At the rVV10 level, MoW₃S₈ (Pmm2, #25) shows a heat of formation of -0.92 eV per atom. According to PET-OMat-S (machine-learned potential), InSeS (P21/c) has a heat of formation of -0.38 eV per atom. At the r2SCAN+rVV10 level, Cs2MgPbS4 (I-42m) shows a heat of formation of -1.15 eV per atom. According to PET-OMAD-S+D3(BJ) (machine-learned potential), RbCsS₂ (Pmc2₁, #26) has a Hill-averaged shear modulus G_H of 11.99 GPa, a VRH-averaged elastic modulus E of 30.36 GPa, a Hill-averaged Poisson ratio of 0.266, an aggregate compressional wave velocity V_P of 3.034 km s⁻¹, a polycrystalline shear wave velocity of 1.714 km s⁻¹ and a θ_D^el of 185.3 K.